{"compound": "CH2C(CH)O(ads) → CH2C(C)O(ads) + H(ads) on the Ru(10-11) surface", "method": "harmonic transition-state theory on r²SCAN+rVV10//rev-vdW-DF2", "remark": "the same calculation in rev-vdW-DF2 missed its lab check on barriers", "log10 kf(200 °C) in s⁻¹": 10.8, "log10 kf(300 °C) in s⁻¹": 11.3, "log10 kf(400 °C) in s⁻¹": 11.6, "lg(k_rev/s⁻¹) at 300 °C, site-normalised, unit coverages": 4.7}
{"compound": "corundum (aluminium oxide)", "system": "C_O center, charge 0, spin 1, about C2 symmetry, nucleus: O with 4 Al at 1.85 to 2.06 Å, 2.6 Å from the atom with the most spin, mean of 2 alike", "method": "HSE06", "¹⁷O hyperfine coupling (Axx + Ayy + Azz)/3 [MHz]": -15.2, "¹⁷O anisotropic hfi parameter (A∥ − a)/2 [MHz]": -4.75, "¹⁷O quadrupolar coupling constant CQ [MHz]": 2.39, "ηQ": 0.36, "spin density integrated over the atom's Voronoi cell [electrons]": 0.056, "atomic s spin population ρs (PAW sphere) [electrons]": 0.004}
{"compound": "Si(001)-(2×1):H", "system": "reaction GaCl3(g) + H* → GaCl2* + HCl(g) (exchange with a surface group; the two bonds swap partners) at a surface Ge atom next to Ge, A = 2.36 nm² per surface cell", "method": "transition-state theory on ωB97M-V//r²SCAN+rVV10 with a CCSD(T) cluster correction", "remark": "not checked against measurements", "log10 of the gas-surface reaction rate in s⁻¹ per free site at a reactant gas pressure of 1 Torr and 400 °C": -2.5, "log10 of the gas-surface reaction rate in s⁻¹ per free site at a reactant gas pressure of 1 Torr and 600 °C": -1.4, "log10 of the gas-surface reaction rate in s⁻¹ per free site at a reactant gas pressure of 1 Torr and 800 °C": -0.6, "log10 of the gas-surface reaction rate in s⁻¹ per free site at a reactant gas pressure of 1 Torr and 1000 °C": 0.0, "log10 of the rate coefficient in s⁻¹ for crossing the barrier out of the adsorbed state at 400 °C": 3.8, "log10 of the rate coefficient in s⁻¹ for crossing the barrier out of the adsorbed state at 600 °C": 6.0}
{"compound": "amorphous InGaZnO4 (cooled at 270 K/ps)", "system": "20 O atoms (those within 4 Å of the defect) at an O vacancy holding one H (charge +1; as H on metal; the missing O was bonded to 1 In and 3 Zn; nearest metals Zn at 1.9 Å, Zn at 2.3 Å, In at 2.6 Å, Zn at 2.9 Å and Ga at 3.2 Å)", "method": "r2SCAN", "remark": "not checked against measurements; a learned potential made the glass; includes a lasting rearrangement of the glass; without the cell's charged background, about 0.2 eV higher per unit of positive charge", "mean O 1s binding energy shift in the initial-state approximation, relative to the same atoms without the defect [eV]": -0.24}
{"compound": "I_S in free-standing monolayer 1T-HfS2", "method": "rev-vdW-DF2", "remark": "depends on the cell's size; not checked against measurements", "formation energy of the neutral defect relative to solid I and α-S [eV]": 1.01}
{"compound": "HfO2", "space_group": "Pca21", "system": "In on Hf's site", "method": "r2SCAN", "remark": "this charge state isn't settled", "net atomic charge of In from Bader analysis, defect charge state -3 [e]": 1.04}
{"compound": "SiCl4 adsorbed on fluorinated hexagonal La2O3(0001), with 15.0 F per nm²", "system": "coverage 0.83 per nm², intact", "method": "HSE06-D3//r²SCAN+rVV10", "remark": "not checked against measurements; one of several forms of this termination; the surface is metastable, as it has a lower form", "energy of adsorption, negative when adsorption is favorable [eV]": -0.75}
{"compound": "glassy In2O3", "system": "O atom (bonded to 3 In; to 4 In without the defect; 3.14 Å from the defect) at an O vacancy (charge +2; the missing O was bonded to 3 In; nearest metals In at 2.1 Å, In at 2.1 Å, In at 2.3 Å, In at 3.5 Å and In at 3.6 Å)", "method": "r2SCAN", "remark": "not checked against measurements; a learned potential made the glass; includes a lasting rearrangement of the glass; without the cell's charged background, about 0.2 eV higher per unit of positive charge; with the core hole its sign may differ", "O 1s BE shift (initial state only) vs. mean O BE of the defect-free film [eV]": 0.13, "initial-state O 1s core-level binding energy shift relative to the same atom in the defect-free structure [eV]": 0.02}
{"compound": "free-standing (101) slab of tetragonal (P42/nmc) Hf0.5Zr0.5O2 with 5 cation layers", "system": "indexing cell 3.6 × 3.6 × 5.2 Å, alternate-plane Hf/Zr order, adsorbate per face: 1 O as peroxide per 45 Å²", "method": "r²SCAN on r²SCAN+rVV10 geometries", "remark": "not checked against measurements", "γ_surf (mean of both faces, relative to the crystal and free O2 at 0 K) [J m-2]": 1.26, "relative energy ΔE taking the bulk m-phase (P21/c) and isolated O2 at 0 K as zero [meV per cation]": 468.5, "bulk energy difference ΔE, parent phase minus monoclinic (P21/c) phase [meV per cation]": 114.1, "adsorption energy per O atom as peroxide, relative to the bare film and O2 (negative if favorable) [eV]": -0.046, "vacuum-level difference ΔE_vac between the two sides (absolute value) [eV]": 0.01}
{"compound": "gaseous CoH(CO)3", "system": "name: tricarbonylhydridocobalt", "method": "ωB97M-V//ωB97X-D3(BJ)", "positive-ion energy change on relaxing from the neutral's geometry [eV]": -0.32, "E(anion//anion) − E(anion//neutral) [eV]": -0.57}
{"compound": "layered hexagonal (held flat) ZnO with Mg on 41.7% of the cation sites", "system": "stress-free, one quasi-random Zn28Mg20O48 cell", "method": "PBEsol", "remark": "not checked against measurements", "energy difference from the wurtzite phase, E − E_wurtzite [meV per formula unit]": 37.1}
{"compound": "the reaction CH2CHCH2* → CH2CCH2* + H* on Ir(111)", "method": "rev-vdW-DF2", "C-H separation at the saddle point for the dissociating bond [angstrom]": 1.49, "TS imaginary mode frequency with a frozen slab (absolute value) [1/cm]": 773, "q_Bader(ads) at the TS [e]": -0.14, "ZPE(TS) − ZPE(reactant state) [eV]": -0.14}